According to r2SCAN meta-GGA, Au11Bi3 (space group Immm) has a Drude plasma energy ħΩ_p of 4.05 eV, a Fermi velocity vF (rms) of 6.86 ×10⁵ m/s, a figure of merit ρ0λ of 22.0 ×10⁻¹⁶ Ω m², a min. plasma freq. of 3.55 eV, a maximum plasma frequency of 4.83 eV and a ρ × λ (best axis) of 16.3 ×10⁻¹⁶ Ω m².
At the r2SCAN+rVV10 level, tetragonal NiGe4 (space group P4/mmm) shows a Drude plasma energy ħΩ_p of 7.38 eV, a Fermi velocity vF (rms) of 9.93 ×10⁵ m/s, a figure of merit ρ0λ of 9.33 ×10⁻¹⁶ Ω m², a min. plasma freq. of 6.90 eV, a maximum plasma frequency of 7.60 eV and a ρ × λ (best axis) of 8.91 ×10⁻¹⁶ Ω m².
At the r2SCAN meta-GGA level, Ag3In (space group Pmmn) shows a Drude plasma energy ħΩ_p of 7.83 eV, a Fermi velocity vF (rms) of 11.9 ×10⁵ m/s, a figure of merit ρ0λ of 10.1 ×10⁻¹⁶ Ω m², a min. plasma freq. of 7.47 eV, a maximum plasma frequency of 8.32 eV and a ρ × λ (best axis) of 9.24 ×10⁻¹⁶ Ω m².
At the r2SCAN meta-GGA level, tetragonal Co4TiSc3 (space group P4/mmm) shows a Drude plasma energy ħΩ_p of 4.24 eV, a Fermi velocity vF (rms) of 5.34 ×10⁵ m/s, a figure of merit ρ0λ of 15.4 ×10⁻¹⁶ Ω m², a min. plasma freq. of 4.10 eV, a maximum plasma frequency of 4.31 eV and a ρ × λ (best axis) of 14.9 ×10⁻¹⁶ Ω m².
According to r2SCAN meta-GGA, orthorhombic AlNi2 (space group Pnma) has a Drude plasma energy ħΩ_p of 4.99 eV, a Fermi velocity vF (rms) of 4.36 ×10⁵ m/s, a figure of merit ρ0λ of 9.10 ×10⁻¹⁶ Ω m², a min. plasma freq. of 4.92 eV, a maximum plasma frequency of 5.09 eV and a ρ × λ (best axis) of 8.77 ×10⁻¹⁶ Ω m².
According to r2SCAN meta-GGA, cubic InAgNi4 (space group F-43m) has a Drude plasma energy ħΩ_p of 5.43 eV, a Fermi velocity vF (rms) of 4.25 ×10⁵ m/s, a figure of merit ρ0λ of 8.11 ×10⁻¹⁶ Ω m² and a current spin polarization of 34 %.
At the r2SCAN meta-GGA level, monoclinic V4Zr2Ge3C3 (space group C2/c) shows a Drude plasma energy ħΩ_p of 2.76 eV, a Fermi velocity vF (rms) of 2.51 ×10⁵ m/s, a figure of merit ρ0λ of 17.9 ×10⁻¹⁶ Ω m², a min. plasma freq. of 1.73 eV, a maximum plasma frequency of 3.28 eV and a ρ × λ (best axis) of 13.3 ×10⁻¹⁶ Ω m².
According to r2SCAN meta-GGA, orthorhombic Sc4CS (space group Imma) has a Drude plasma energy ħΩ_p of 2.44 eV, a Fermi velocity vF (rms) of 2.67 ×10⁵ m/s, a figure of merit ρ0λ of 23.3 ×10⁻¹⁶ Ω m², a min. plasma freq. of 2.11 eV, a maximum plasma frequency of 2.75 eV and a ρ × λ (best axis) of 18.5 ×10⁻¹⁶ Ω m².
According to r2SCAN meta-GGA, tetragonal Ir9V2Ti (space group P4/mmm) has a Drude plasma energy ħΩ_p of 4.57 eV, a Fermi velocity vF (rms) of 4.94 ×10⁵ m/s, a figure of merit ρ0λ of 12.8 ×10⁻¹⁶ Ω m², a min. plasma freq. of 3.77 eV, a maximum plasma frequency of 4.93 eV and a ρ × λ (best axis) of 11.1 ×10⁻¹⁶ Ω m².
At the r2SCAN meta-GGA level, orthorhombic Nb2CoSrN4 (space group Cmcm) shows a Drude plasma energy ħΩ_p of 1.20 eV, a Fermi velocity vF (rms) of 2.43 ×10⁵ m/s, a figure of merit ρ0λ of 91.5 ×10⁻¹⁶ Ω m², a min. plasma freq. of 0.57 eV, a maximum plasma frequency of 1.87 eV and a ρ × λ (best axis) of 39.8 ×10⁻¹⁶ Ω m².
At the r2SCAN meta-GGA level, ScZrAl (space group I4mm) shows a Drude plasma energy ħΩ_p of 3.72 eV, a Fermi velocity vF (rms) of 4.01 ×10⁵ m/s, a figure of merit ρ0λ of 15.0 ×10⁻¹⁶ Ω m², a min. plasma freq. of 2.58 eV, a maximum plasma frequency of 4.18 eV and a ρ × λ (best axis) of 12.3 ×10⁻¹⁶ Ω m².
At the r2SCAN meta-GGA level, hexagonal Cu2CaGe (space group P63/mmc) shows a Drude plasma energy ħΩ_p of 5.10 eV, a Fermi velocity vF (rms) of 7.66 ×10⁵ m/s, a figure of merit ρ0λ of 15.5 ×10⁻¹⁶ Ω m², a min. plasma freq. of 3.12 eV, a maximum plasma frequency of 5.84 eV and a ρ × λ (best axis) of 12.4 ×10⁻¹⁶ Ω m².
At the r2SCAN meta-GGA level, Nb2MoRu (space group P4/mmm) shows a Drude plasma energy ħΩ_p of 5.43 eV, a Fermi velocity vF (rms) of 7.37 ×10⁵ m/s, a figure of merit ρ0λ of 12.7 ×10⁻¹⁶ Ω m², a min. plasma freq. of 5.24 eV, a maximum plasma frequency of 5.52 eV and a ρ × λ (best axis) of 12.3 ×10⁻¹⁶ Ω m².
According to r2SCAN meta-GGA, hexagonal GaCaSi (space group P63/mmc) has a Drude plasma energy ħΩ_p of 3.77 eV, a Fermi velocity vF (rms) of 6.04 ×10⁵ m/s, a figure of merit ρ0λ of 21.6 ×10⁻¹⁶ Ω m², a min. plasma freq. of 2.49 eV, a maximum plasma frequency of 4.26 eV and a ρ × λ (best axis) of 17.0 ×10⁻¹⁶ Ω m².
At the r2SCAN meta-GGA level, trigonal Ni2HfLaSi2 (space group P-3m1) shows a Drude plasma energy ħΩ_p of 3.49 eV, a Fermi velocity vF (rms) of 4.02 ×10⁵ m/s, a figure of merit ρ0λ of 17.5 ×10⁻¹⁶ Ω m², a min. plasma freq. of 3.45 eV, a maximum plasma frequency of 3.51 eV and a ρ × λ (best axis) of 16.6 ×10⁻¹⁶ Ω m².
At the r2SCAN meta-GGA level, tetragonal Al2Co9Ta (space group P4/mmm) shows a Drude plasma energy ħΩ_p of 4.11 eV, a Fermi velocity vF (rms) of 3.61 ×10⁵ m/s, a figure of merit ρ0λ of 11.7 ×10⁻¹⁶ Ω m², a min. plasma freq. of 2.35 eV, a maximum plasma frequency of 4.75 eV and a ρ × λ (best axis) of 9.17 ×10⁻¹⁶ Ω m².
According to r2SCAN meta-GGA, orthorhombic GaZrH (space group Pnma) has a Drude plasma energy ħΩ_p of 2.97 eV, a Fermi velocity vF (rms) of 5.62 ×10⁵ m/s, a figure of merit ρ0λ of 33.4 ×10⁻¹⁶ Ω m², a min. plasma freq. of 2.52 eV, a maximum plasma frequency of 3.30 eV and a ρ × λ (best axis) of 29.8 ×10⁻¹⁶ Ω m².
According to r2SCAN meta-GGA, Zr6RhAs2 (space group P-62m) has a Drude plasma energy ħΩ_p of 3.31 eV, a Fermi velocity vF (rms) of 3.37 ×10⁵ m/s, a figure of merit ρ0λ of 15.8 ×10⁻¹⁶ Ω m², a min. plasma freq. of 2.38 eV, a maximum plasma frequency of 4.64 eV and a ρ × λ (best axis) of 8.31 ×10⁻¹⁶ Ω m².
According to r2SCAN meta-GGA, monoclinic Zr2Y2N3 (space group C2/m) has a Drude plasma energy ħΩ_p of 2.71 eV, a Fermi velocity vF (rms) of 3.65 ×10⁵ m/s, a figure of merit ρ0λ of 26.1 ×10⁻¹⁶ Ω m², a min. plasma freq. of 2.40 eV, a maximum plasma frequency of 3.07 eV and a ρ × λ (best axis) of 21.9 ×10⁻¹⁶ Ω m².
At the r2SCAN meta-GGA level, VNi4Ge (space group C2/m) shows a Drude plasma energy ħΩ_p of 2.73 eV, a Fermi velocity vF (rms) of 2.30 ×10⁵ m/s, a figure of merit ρ0λ of 16.9 ×10⁻¹⁶ Ω m², a min. plasma freq. of 2.36 eV, a maximum plasma frequency of 3.24 eV and a ρ × λ (best axis) of 12.3 ×10⁻¹⁶ Ω m².
At the r2SCAN meta-GGA level, orthorhombic PtYb2 (space group Pnma) shows a Drude plasma energy ħΩ_p of 1.81 eV, a Fermi velocity vF (rms) of 2.32 ×10⁵ m/s, a figure of merit ρ0λ of 37.2 ×10⁻¹⁶ Ω m², a min. plasma freq. of 1.67 eV, a maximum plasma frequency of 1.95 eV and a ρ × λ (best axis) of 33.4 ×10⁻¹⁶ Ω m².
At the r2SCAN meta-GGA level, orthorhombic Pt10LaCa (space group Pmmm) shows a Drude plasma energy ħΩ_p of 4.82 eV, a Fermi velocity vF (rms) of 4.92 ×10⁵ m/s, a figure of merit ρ0λ of 11.2 ×10⁻¹⁶ Ω m², a min. plasma freq. of 4.16 eV, a maximum plasma frequency of 5.82 eV and a ρ × λ (best axis) of 7.65 ×10⁻¹⁶ Ω m².
At the r2SCAN meta-GGA level, Sr2BiZnO5 (space group Cmc21) shows a Drude plasma energy ħΩ_p of 1.54 eV, a Fermi velocity vF (rms) of 2.56 ×10⁵ m/s, a figure of merit ρ0λ of 56.4 ×10⁻¹⁶ Ω m², a min. plasma freq. of 0.64 eV, a maximum plasma frequency of 2.19 eV and a ρ × λ (best axis) of 29.8 ×10⁻¹⁶ Ω m².
According to r2SCAN meta-GGA, Ti8O2N3 (space group C2/m) has a Drude plasma energy ħΩ_p of 2.57 eV, a Fermi velocity vF (rms) of 2.28 ×10⁵ m/s, a figure of merit ρ0λ of 17.8 ×10⁻¹⁶ Ω m², a min. plasma freq. of 2.21 eV, a maximum plasma frequency of 2.95 eV and a ρ × λ (best axis) of 13.9 ×10⁻¹⁶ Ω m².